Simulation summary

compound & symmetry & case & method & remark & result & expt. \\
\hline
rhombohedral CoTi3S6 & R-3, rhombohedral & - & DFT-r2SCAN & - & density of electronic states g(E) within roughly 0.4 eV on either side of the Fermi level 0.509 states/eV per atom & - \\
HfRuFeGa & F-43m & (110) surface, 8.6 Å film & HISS & - & net magnetization 0.40 Bohr magnetons per atom & - \\
orthorhombic RhSc3 & Pnma, orthorhombic & (010) face, film 12.6 angstroms in thickness & DFT-HSE06 & - & theoretical VBM–CBM gap 0.00 eV & bulk RhSc3 (phase not stated): band gap = 0 eV (a metal, no gap) \\
Pd2Ge & I4/mmm & Bi substituting for Ge, 1 in 8 & HISS & - & density of electronic states g(E) within roughly 0.4 eV on either side of the Fermi level 0.261 states/eV per atom & - \\
Fe3Pt2 & - & (001) film, about 9 Å thick ({100} on the underlying cubic axes), with Co for the outermost Fe & DFT-PBEsol & - & average nearest-neighbor distance 2.603 Å; vertical distance between the top and bottom atoms 7.368 Å; nearest-neighbour separation between a substitutional atom and the host film 2.588 Å & - \\
Zr5Pb3O & P63/mcm & neutral Zr vacancy (17-fold site), 36-atom cell, from the pure elements & DFT-PBEsol & - & defect formation enthalpy ΔHf 1.48 eV & - \\
monoclinic Ni2Pd4Fe3 & C2/m, monoclinic & - & DFT-PBEsol & - & density of electronic states g(E) within roughly 0.4 eV on either side of the Fermi level 0.904 states/eV per atom; spin polarization near EF -55.57 %; maximum spin magnetic moment on a single atom 3.052 Bohr magnetons & - \\
tetragonal PdPt14W & P4/mmm, tetragonal & neutral platinum vacancy defect (site 4 of 5), 32 atoms/cell & DFT-PBEsol & - & density of electronic states g(E) within roughly 0.4 eV on either side of the Fermi level 1.151 states/eV per atom & - \\
Sc2CuGa3 & P3m1 & (11-20) surface, 6.3 Å film & DFT-HSE06 & - & theoretical VBM–CBM gap 0.00 eV & - \\
Rb2MgCdF6 & Fm-3m & neutral F vacancy, 30-atom cell, from the pure elements & DFT-HSE06 & doubtful: it includes the strain energy of another functional's geometry & defect formation enthalpy ΔHf 5.55 eV & - \\
monoclinic Ni7Zr2 & C2/m, monoclinic & (001) face, film 17.9 angstroms in thickness & DFT-HSE06 & - & WF 4.70 eV & - \\
orthorhombic In6Zr5Y & Immm, orthorhombic & (001) face, film 6.7 angstroms in thickness & DFT-HSE06 & doubtful: it includes the strain energy of another functional's geometry & γ_surf 1.49 J/m2 & - \\
monoclinic AgScTe2 & P2/m, monoclinic & neutral tellurium vacancy defect (site 2 of 2), 32-atom supercell, elemental reference states & PET-OMat-S (machine-learned potential) & - & defect formation enthalpy ΔHf 1.77 eV & - \\
BaSrNiSbO6 & F-43m & - & SCAN & doubtful: the cell and its end members may not have kept one structure & formation energy referenced to the Fm-3m phases of Ba2NiSbO6 and Sr2NiSbO6 7.568 meV per atom & - \\
tetragonal ordered Sc0.5Al0.5N & P-4m2, tetragonal & - & DFT-PBEsol & - & mean atomic volume 12.3 Å³/atom & - \\
La2Pd4Sb3As & P-4m2 & neutral Sb-on-Pd antisite (site 3 of 3), 30-atom cell, from the pure elements & DFT-PBEsol & - & defect formation enthalpy ΔHf 2.94 eV & - \\
triclinic Nb2CuO6 & P-1, triclinic & (100) face, film 14.6 angstroms in thickness & DFT-HSE06 & not the ground state & VBM depth below vacuum 7.39 eV & - \\
Ba4Ag3Cu & Pmm2 & neutral C interstitial, 32-atom cell, from the pure elements & BEEF-vdW & doubtful: it includes the strain energy of another functional's geometry & defect formation enthalpy ΔHf 1.78 eV & - \\
tetragonal Pd2CaPAs & I4mm, tetragonal & silicon at the arsenic position, 1 out of 9 & AM05 & - & density of electronic states g(E) within roughly 0.4 eV on either side of the Fermi level 0.400 states/eV per atom & - \\
hexagonal VCaB4 & P6/mmm, hexagonal & neutral calcium vacancy defect, 24-atom supercell, elemental reference states & vdW-DF-C09 & doubtful: it includes the strain energy of another functional's geometry & defect formation enthalpy ΔHf 1.95 eV & - \\
tetragonal Ni3PdCo3 & I4mm, tetragonal & (100) face, film 6.3 angstroms in thickness & DFT-PBEsol & - & γ_surf 2.55 J/m2 & - \\
orthorhombic MoMg3N4 & Pmn21, orthorhombic & sulfur at the nitrogen position (site 3 of 3), 1 out of 16 & DFT-PBEsol & - & total spin moment per cell 0.999 Bohr magnetons; maximum spin magnetic moment on a single atom 0.572 Bohr magnetons & - \\
tetragonal Zn2OSe & I-42d, tetragonal & - & DFT-PBEsol & - & G_VRH 32.72 GPa; E_VRH 88.20 GPa; c11 119.2 GPa; c12 81.50 GPa; c13 85.85 GPa & - \\
rhombohedral TeSe2 & R-3m, rhombohedral & free-standing 2D crystal, thickness of 2 layers & r2SCAN+D3(BJ) & - & energy of cleavage 0.34 J/m2 & - \\
trigonal Sn6GeSi5 & P3m1, trigonal & - & PBE0 & doubtful & theoretical widest band gap in the vicinity of the Fermi level 0.785 eV; theoretical HOMO-LUMO gap 0.785 eV & - \\
ordered NiSe0.5S1.5 & - & free-standing 2D crystal & OFR2 & - & electron affinity 5.03 eV & - \\
tetragonal Pt3YAs & I4mm, tetragonal & gold at the platinum position (8-fold site), 1 out of 15 & N12 & doubtful: it includes the strain energy of another functional's geometry & ΔE_sub 0.98 eV & - \\
rhombohedral InZnPS & R3m, rhombohedral & (11-20) face, film 16.0 angstroms in thickness & vdW-DF2 & - & theoretical lowest direct bandgap 1.114 eV & - \\
trigonal RhPCl2 & P3m1, trigonal & free-standing 2D crystal, thickness of 3 layers & HSE06+D3 & doubtful & VBM depth below vacuum 7.78 eV & - \\
cubic ordered Nb3Al0.5Ga0.5 & Pm-3, cubic & neutral niobium vacancy defect, 32-atom supercell, elemental reference states & DFT-PBEsol & - & defect formation enthalpy ΔHf 2.13 eV & - \\
tetragonal Zn2ScGe & P4/mmm, tetragonal & - & DFT-r2SCAN & - & density of electronic states g(E) within roughly 0.4 eV on either side of the Fermi level 0.283 states/eV per atom & - \\
hexagonal ZnV4GeC2 & P-6m2, hexagonal & - & PET-OMAD-S (machine-learned potential) & without LO-TO splitting & highest phonon wavenumber at q = 0 (without LO–TO splitting) 718 cm-1 & - \\